Mg3ZnO4 in C2/m by r2SCAN => magnetic moment per atom 0.00 μ_B/atom
MgTa6Se3 in I4/mmm, #139 by r2SCAN+rVV10 => magnetic moment per atom 0.00 μ_B/atom
Ca3YO3N in I-42m, #121 by r2SCAN => magnetic moment per atom 0.00 μ_B/atom
CsKAgNbS4 in I-4 by r2SCAN+rVV10 => magnetic moment per atom 0.00 μ_B/atom
Mn2Al3 in P4132, #213 by r2SCAN => magnetic moment per atom 0.00 μ_B/atom
Hf6Sn3C4 in P-6m2, #187 by r2SCAN => magnetic moment per atom 0.00 μ_B/atom
BiBeB3O7 in Pc by HSE06 => magnetic moment per atom 0.00 μ_B/atom
FrRbS in R-3m, #166 by rev-vdW-DF2 => magnetic moment per atom 0.00 μ_B/atom
Ba7BiCu4Ir4O24 in P-1, #2 by r2SCAN+U => magnetic moment per atom 0.00 μ_B/atom
TlY2Sc6Se3S9 in P-3m1, #164 by r2SCAN => magnetic moment per atom 0.00 μ_B/atom
Pd33Se4 in R3 by r2SCAN+rVV10 (remark: the magnetic order is undecided) => magnetic moment per atom 0.09 μ_B/atom
VNi5 in P2/m by r2SCAN => magnetic moment per atom 0.34 μ_B/atom